Simulation summary

Within rev-vdW-DF2, the reaction Ti(CH3CH(CH2)O)(CH3CH(CH3)O)3* → Ti(CH3CH(CH3)O)3* + CH3CH(CH2)O* on Si/Ti-terminated Ti5Si3(0001) (remark: the program warned about an electronic state; the barrier may be too low, as DFT didn't follow the whole path) is found to have a breaking Ti-O bond distance at the TS of 2.70 Å, a rigid-slab imaginary frequency at the first-order saddle point, given as a positive number of 63 cm-1, a net Bader charge on the adsorbate in the activated complex of -1.21 e and a zero-point vibrational energy correction to the forward reaction barrier of 0.01 eV.